Simulation summary

Within DFT (PBEsol), LaLu2In [P4/mmm] (remark: without LO-TO splitting) is found to have a highest Γ-point phonon frequency of 128 cm^-1.
Cu₂O₂Sr [#141] was studied in DFT (r2SCAN) (remark: without LO-TO splitting), where its highest Γ-point phonon frequency equals 609 cm^-1.
B19 WIr [Pmma] (+1.6% biaxial strain in the (001) plane) was studied in hybrid DFT (HSE06) (remark: without LO-TO splitting), where its highest Γ-point phonon frequency equals 187 cm^-1.
Bi₂SSeTe [#10] was studied in rVV10 (remark: without LO-TO splitting), where its highest Γ-point phonon frequency equals 195 cm^-1.
Within DFT (r2SCAN), K2HgSnSe4 [I-42m] (at 2 GPa) (remark: without LO-TO splitting) is found to have a highest Γ-point phonon frequency of 244 cm^-1.
Ba₂FHI₂ [#115] (+0.8% uniaxial strain along [110]) was studied in DFT (PBEsol) (remark: without LO-TO splitting), where its highest Γ-point phonon frequency equals 758 cm^-1.
AlCu [#191] (+1.2% uniaxial strain along [1-100]) was studied in DFT (r2SCAN) (remark: doubtful: the k-mesh, or the interpolation on it, may be too coarse; without LO-TO splitting), where its highest Γ-point phonon frequency equals 359 cm^-1.
CoCrFe₄ [#216] (on the lattice of CrFe4Pd) was studied in PET-OMat-S (machine-learned potential) (remark: without LO-TO splitting), where its highest Γ-point phonon frequency equals 391 cm^-1.
Within DFT (r2SCAN), MoNb₄ [#87] (-0.5% biaxial strain in the (001) plane) (remark: without LO-TO splitting) is found to have a highest Γ-point phonon frequency of 221 cm^-1.
orthorhombic BaO₃Si was studied in DFT (PBEsol) (remark: without LO-TO splitting), where its highest Γ-point phonon frequency equals 1007 cm^-1.
MgPb₃Se₂Te₂ [#160] (+2% biaxial strain in the (10-10) plane) was studied in DFT (r2SCAN) (remark: without LO-TO splitting), where its highest Γ-point phonon frequency equals 212 cm^-1.
N₂PbTiZr [#63] was studied in hybrid DFT (HSE06) (remark: without LO-TO splitting), where its highest Γ-point phonon frequency equals 841 cm^-1.
S₂Se₂TeZn₅ [#160] was studied in MACE-MPA-0 (machine-learned potential) (remark: without LO-TO splitting), where its highest Γ-point phonon frequency equals 306 cm^-1.
Within PET-MAD-S 1.6 (machine-learned potential), AgAuCuSbSe₄ [#16] (on the lattice of AgAuCuSbTe4) (remark: without LO-TO splitting) is found to have a highest Γ-point phonon frequency of 205 cm^-1.
Within DFT (PBEsol), B2 AlRh [#221] (+2% biaxial strain in the (111) plane, other dimensions held) (remark: without LO-TO splitting) is found to have a highest Γ-point phonon frequency of 283 cm^-1.
O₃RuSr [#140] (+1% uniaxial strain along [001]) was studied in DFT (PBEsol) (remark: without LO-TO splitting), where its highest Γ-point phonon frequency equals 660 cm^-1.